Formula & Space group & Case & Method & Remark & Result \\
\hline
L10 PtCo & - & gallium substituting for platinum, substitution level 1/16 & r2SCAN+rVV10 & - & ΔE$_{sub}$ -0.17 eV \\
monoclinic CuSrGe$_{2}$ & P2$_{1}$/m & - & HSE12s & - & density of states within about 0.4 eV of the Fermi energy 0.276 states/eV per atom \\
monoclinic VTiHf$_{2}$Te$_{8}$ & C2/m & - & r2SCAN+D3(BJ) & - & ρ 7.197 g/cc; nearest-neighbor distance averaged over all atoms 2.808 Å; length of lattice vector a 27.17 Å; b 3.852 Å; length of lattice vector c 6.718 Å; β (conventional cell) 104.3 degrees \\
monoclinic RuLiO$_{3}$(001) surface & P2$_{1}$/m & 7.1 Å thick layer & DFT (PBEsol) & - & workfunction 5.74 eV \\
hexagonal Al$_{6}$Pt$_{4}$Ca & P$\bar{6}$m2 & neutral aluminum antisite on the platinum site (10-fold site), vs. pure elements, 66 atoms/cell & DFT (PBEsol) & - & ΔE$_{f}$ 1.77 eV \\
tetragonal Bi$_{5}$Ba$_{8}$Te & I$\bar{4}$ & manganese substituting for bismuth (site 2 of 2), substitution level 1/10 & HSE06 hybrid DFT & doubtful: it includes the strain energy of another functional's geometry & ΔE$_{sub}$ 2.48 eV \\
Zr3TiPd12 & P-3m1 & - & DFT (PBEsol) & - & density of states within about 0.4 eV of the Fermi energy 0.269 states/eV per atom; Hill shear modulus 92.67 GPa; E$_{Hill}$ 240.6 GPa; maximum phonon frequency at Γ (simulation cell) 225.7 cm⁻¹; mixing energy relative to TiPd$_{3}$ and ZrPd$_{3}$ in the P63/mmc structure 6.385 meV atom⁻¹; Poisson's ratio (Voigt–Reuss–Hill average) 0.298 \\
AgBrCl & - & neutral Cl vacancy in a sheet, 36-atom cell & HSEsol & doubtful: the run may have ended in a false, metastable or unconverged electronic or spin state & workfunction 6.92 eV \\
orthorhombic WTaS$_{4}$ & Pmmn & - & TM & - & density of states within about 0.4 eV of the Fermi energy 0.428 states/eV per atom \\
CsCl-type barium telluride & - & neutral native tellurium interstitial, supercell size: 32 atoms & r2SCAN meta-GGA & - & maximum host-atom displacement 0.800 Å \\
FeIr3 & Pm-3m & Ge substituting for Fe, 1 in 8 & PBEsol+DMFT & - & largest long-lived d-shell local moment in the paramagnetic state 1.583 μ_B; largest unscreened (instantaneous) d-shell local moment 2.315 μ_B \\
monoclinic NiCuCo$_{10}$ & Cm & - & r2SCAN meta-GGA & - & calculated band gap E$_{g}$ 0.00 eV \\